formula  symmetry  system  functional  remark  q_min (lowest stable charge state) [e]
HfZrO4  Cmmm  C on Zr's site  HSE06  -  -2
germanium-I  -  Cd substitutional  DD-RSH-CAM  a further charge may be stable; a charge may not be stable; this method missed its lab check  -2
rutile tin(IV) oxide  P4_2/mnm, no. 136  Sn-site Co  HSE06  a charge may not be stable; a further charge may be stable; this method missed its lab check  -2
monoclinic zirconium(IV) oxide  -  Zr-site Ge  HSE06  -  -2